Calculated properties

| crystal | symmetry | system | method | remark | result |
|---|---|---|---|---|---|
| hexagonal Sc2SbTe (11-20) surface | P6_3/mmc | t_film = 6.1 Å | HSE06 hybrid DFT | - | calculated energy gap 0.00 eV |
| In3Al2P2As3 | Imm2 | neutral As interstitial, 30-atom cell, from the pure elements | r2SCAN+D3(BJ) | doubtful: it includes the strain energy of another functional's geometry | E_form 2.87 eV |
| orthorhombic CsAlH2 | Cmcm | - | r2SCAN+SOC | doubtful: it includes the strain energy of another functional's geometry | ΔE_f -0.27 eV atom⁻¹ |
| monoclinic Ti4CoPt3Si4 | Pm | Pt-site Pd (site 2 of 3), substituted fraction x = 1/6 | r2SCAN+rVV10 | - | mean density of states in a window of roughly ±0.4 eV centred on E_F 0.530 states/eV per atom |
| Nb2WS5Se | Cm | sheet, 1 layer | r2SCAN+D3(BJ) | - | ⟨d_NN⟩ 2.439 Å; out-of-plane distance between the outermost atoms 3.266 Å; length of lattice vector a 5.738 Å; lattice constant b 9.917 Å |
| tetragonal La4AgAl | P4/mmm | - | GGA-PBEsol | - | mean density of states in a window of roughly ±0.4 eV centred on E_F 1.109 states/eV per atom |
| monoclinic MgCd2O3 (010) surface | Cc | t_film = 5.2 Å | HISS | - | calculated energy gap 3.46 eV |
| Ta4SnC2P | P-6m2 | (11-20) surface, 8.1 Å film | HSE06 hybrid DFT | - | E_vac − E_F 4.22 eV |
| trigonal BaYZn2Ge2 | P-3m1 | - | rev-vdW-DF2 | doubtful: it includes the strain energy of another functional's geometry | ΔE_f -0.59 eV atom⁻¹ |
| monoclinic SrGaTaO5 (010) surface | C2/c | t_film = 9.2 Å | SCAN+rVV10 | - | calculated energy gap 1.68 eV |
| monoclinic Ti7CN6 | C2/m | neutral Ti vacancy defect (site 1 of 4), 42-atom supercell, referenced to the pure elements | MACE-MPA-0 (machine-learned potential) | - | E_form 4.45 eV |
| RbK2P | Fm-3m | S substituting for P, 1 in 8 | r2SCAN meta-GGA | doubtful: the moment doesn't fit the electron count, so bands are partly filled on this k-mesh | net μ_spin per cell 0.750 Bohr magnetons; largest atomic spin magnetic moment 0.021 Bohr magnetons |
| tetragonal silver zinc phosphate (AgZnPO4) | I-4 | - | SevenNet-0 (machine-learned potential) | - | shear modulus (VRH average) 17.59 GPa; Young's modulus (Voigt–Reuss–Hill average) 48.62 GPa; C11 98.39 GPa; C12 54.42 GPa; C13 60.59 GPa; C33 74.38 GPa |
| monoclinic TaSn2S6 | C2/m | ultrathin sheet, 1L nanosheet | DFT-LDA | doubtful: it includes the strain energy of another functional's geometry | ΔE_f -0.65 eV atom⁻¹ |
| U3As4 | I-43d | Pb substituting for As, 1 in 16 | GGA-PBEsol | - | length of lattice vector a 8.410 Å; average bond length at the dopant site (9 nearest neighbors) 3.071 Å; relative variation of the volume per atom 1.577 % |
| triclinic LiC2H3O5 | P1 | - | GGA-PBEsol | - | calculated largest eigenvalue gap in the neighborhood of the Fermi level 3.327 eV; calculated highest occupied to lowest unoccupied eigenvalue gap 3.327 eV |
| FeGeOSe | Pca21 | sheet, 2 layers | rVV10 | not the ground state; doubtful: the cells may differ in a second way, such as a distortion that only some of them made, so their differences needn't come from the stated change | largest atomic spin magnetic moment 3.296 Bohr magnetons |
| monoclinic ScNiGa4 | P2_1/m | Ga-site Pb (2-fold site), substituted fraction x = 1/16 | r2SCAN meta-GGA | - | mean density of states in a window of roughly ±0.4 eV centred on E_F 0.290 states/eV per atom |
| monoclinic K2Na2ThO4 | C2/m | K-site Ca, substituted fraction x = 1/6 | r2SCAN meta-GGA | - | net μ_spin per cell 1 Bohr magnetons; largest atomic spin magnetic moment 0.023 Bohr magnetons |
| trigonal cesium hexachloroplumbate(IV) (Cs2PbCl6) | P-3 | - | revM11 | doubtful | calculated largest eigenvalue gap in the neighborhood of the Fermi level 7.484 eV |
| tetragonal InGaAl2N4 | I-42m | neutral In vacancy defect, 40 atoms per supercell | PBEsol+SOC | - | net μ_spin per cell 3 Bohr magnetons; largest atomic spin magnetic moment 0.420 Bohr magnetons; highest atom-resolved orbital moment m_L in absolute value 0.001 Bohr magnetons |
| monoclinic ordered MoTe1.5S0.5 | Cm | - | r2SCAN+rVV10 | - | calculated energy gap 0.87 eV |
| L10 NiPt | P4/mmm | - | GGA-PBEsol | - | length of lattice vector a 2.681 Å; cell parameter along the c axis 3.569 Å; density ρ 16.42 g/cm³; ⟨d_NN⟩ 2.604 Å; mean bond length at the Ni site for 12-fold coordination 2.630 Å |
| cubic MgRhPdZn (110) surface | F-43m | t_film = 4.3 Å | MVS | - | mean density of states in a window of roughly ±0.2 eV centred on E_F 0.426 states/eV per atom |